Ac2 Br2 Cd1 N2 (C2/m); r2SCAN+rVV10; minimum Cd–N interatomic distance: 2.04 Å; minimum Ac–N interatomic distance: 2.45 Å; minimum Cd–Br interatomic distance: 3.39 Å